DFT results

Q: What does RPBE on rescaled PBEsol geometries give for the (3 3 -1)-oriented surface of metallic rhodium (space group Fm-3m) (unreconstructed (110) vicinal) (remark: not checked against measurements)?
A: The surface energy σ is 2.08 J/m2.

Q: What does DD-PBE0 on HSE06 geometries give for As_{N}–H_{i} in gallium(III) nitride (charge 0, spin 1/2, about Cs symmetry, nucleus: H with 1 N at 1.06 Å and 1 Ga at 1.82 Å, part of the defect, 1.82 Å from the atom with the most spin) (remark: this charge is never the stable one)?
A: The isotropic hyperfine constant a of the ¹H nucleus is -42.2 MHz, the electron–nuclear dipolar coupling A_dip of ¹H (A∥ = A_iso + 2A_dip) is 37.9 MHz and the local spin population from Voronoi analysis is 0.232 electrons.

Q: What does harmonic transition-state theory on optB88-vdW//rev-vdW-DF2 give for the reaction Si2Cl6* → 2 SiCl3* on Si-terminated C54-TiSi2(111) precovered with 8.8 Si per nm² (1.36 nm² cell) (remark: the same calculation in rev-vdW-DF2 missed its lab check on clean surfaces' barriers; DFT didn't follow the whole path)?
A: The log10(k1/s⁻¹), forward step, T = 200 °C is 1.9, the log10(k1/s⁻¹), forward step, T = 300 °C is 3.8, the log10(k1/s⁻¹), forward step, T = 400 °C is 5.2, the log10 of the reverse rate constant in s⁻¹ at 300 °C, per site at unit coverages is -4.9 and the log10 of the probability of reaction per surface impingement from the gas at 300 °C is -7.4.

Task: estimate the r2SCAN+rVV10 result for a single Mo adatom on two layers of pseudomorphic Pd on Cu(100) (remark: not checked against measurements; the search for paths was incomplete; a lower site may have been missed; it may sink or react before it hops; the adatom is partly embedded, or the surface buckles under it; probably depends on the cell's size; functionals disagree on its spin; the added element's arrangement is assumed).
Answer: activation barrier for atomic exchange between the adatom and the surface layer 0.205 eV

Task: estimate the one-shot HSE06 on r2SCAN+rVV10 orbitals and geometries result for a free-standing (100) film of 6 cation layers cut from polar orthorhombic (Pca21) ZrO2 (polar axis c, 1×2 cell, bare, doped with 1 Ca for Zr and 1 O vacancy per 51 Å² cell, dopants in the middle layers) (remark: not checked against measurements; the doped film is only metastable; the k-mesh can miss a band edge).
Answer: depth of the valence band maximum below the higher of the two surface vacuum levels 8.35 eV, E_vac − E_VBM at the surface with the lower E_vac 7.96 eV, depth of the conduction band minimum below the higher of the two surface vacuum levels 3.49 eV, electron affinity Eea of the termination with the lower vacuum energy 3.10 eV and calculated E_gap (counting any surface states) 4.86 eV

Task: estimate the RPBE result for Co substituting for Cu at the Σ5 (310)[001] symmetric tilt grain boundary in θ-CuAl2 (solute concentration per unit boundary area: 1.1 nm⁻²) (remark: not checked against measurements; may include another fault beside the boundary).
Answer: ΔE_seg, most stable site, referenced to the like site in bulk CuAl2 (negative for binding) -0.10 eV

Task: estimate the transition-state theory on r2SCAN+rVV10 result for Ni/Mo(110) (single adatom, 1.5% biaxial compression) (remark: not checked against measurements).
Answer: per-path rate constant for hopping in the lowest-barrier direction at 25 °C 110000 s⁻¹, per-path rate constant for hopping in the lowest-barrier direction at 100 °C 2.9e+06 s⁻¹, per-path rate constant for hopping in the lowest-barrier direction at 250 °C 1.3e+08 s⁻¹ and per-path rate constant for hopping in the lowest-barrier direction at 400 °C 1e+09 s⁻¹

Q: What does transition-state theory on r2SCAN+rVV10 give for the reaction As-As + H2 → As-H + H-As of one molecule with one As-As bond in amorphous-phase As2Se3 (d(As–As) = 2.54 Å for a single typical bond, attacked As: 2 Se, 1 As, leaving As: 2 Se, 1 As, at 86/96° to the bond) (remark: not checked against measurements; a learned potential made the glass; may be several orders of magnitude too high; no tunnelling or back reaction)?
A: The log10 of the first-order rate constant in s⁻¹ at 25 °C for a molecule adjacent to the bond is -14.4 and the log10 of the reaction rate per bond in s⁻¹ at 25 °C, in equilibrium with the gas at 1 bar is -23.1.

Task: estimate the harmonic transition-state theory on optB88-vdW//rev-vdW-DF2 result for Co(CH3CH(CH3)NC(CH3)NC(CH3)CH3)* → Co* + CH3CH(CH3)NC(CH3)NC(CH3)CH3* on Co/Si-terminated CoSi(100) (remark: the same calculation in rev-vdW-DF2 missed its lab check on barriers; the path may rise further; only an estimate, as no saddle converged).
Answer: log10(k1/s⁻¹), forward step, T = 200 °C 2.4, log10(k1/s⁻¹), forward step, T = 300 °C 4.3, log10(k1/s⁻¹), forward step, T = 400 °C 5.6 and log10 of the reverse rate constant in s⁻¹ at 300 °C, per site at unit coverages 8.8

Task: estimate the rev-vdW-DF2 result for SiH2CH3 adsorbed on Si/Ti-terminated Ti5Si3(0001) (remark: the program warned about an electronic state).
Answer: total net Bader charge summed over the adsorbate atoms -0.67 e, work-function difference between the surface with and without the adsorbate, one adsorbate per 1.44 nm² -0.23 eV and highest harmonic wavenumber of the adsorbate 3037 cm⁻¹

Task: estimate the rev-vdW-DF2 result for the band of the antisymmetric Mo-Cl stretch of Cl bonded to Al and Mo (mixed with the antisymmetric Al-Mo stretch of Mo bonded to four Al and four Cl; Al-Cl stretch of Cl bonded to Al and Mo; one mode per cell) at the reacting site after the step MoCl5 → MoCl4* + Cl* on bare (111)-oriented Al (cell area 1.1 nm²) (remark: the product may have lower forms).
Answer: mean bond distance of the stretching bonds 2.428 Å

Q: What does PBEsol on HSE06 geometries give for Be_{Al}–Sc_{Al} in aluminum nitride (charge 0, spin 1/2, about C1 symmetry, nucleus: Be with 3 N at 1.68 to 1.74 Å, part of the defect, 2.6 Å from the atom with the most spin)?
A: The isotropic ⁹Be HFCC a_iso is -0.97 MHz, the dipolar hyperfine coupling constant T of ⁹Be (A∥ = a_iso + 2T) is -0.38 MHz, the CQ(⁹Be) is 1.90 MHz and the local spin population from Voronoi analysis is 0.007 electrons.